Calculated properties

compound & space group & case & functional & N(E) within ~0.2 eV of EF [states/eV per atom] & E_strained − E_unstrained [meV atom⁻¹] & mean in-plane stress (negative in compression) [GPa] \\
\hline
IrNi₃Ge₂Si₂ & Pm & +3% biaxial strain in the (001) plane & PBE & 0.336 & 17.60 & 6.356 \\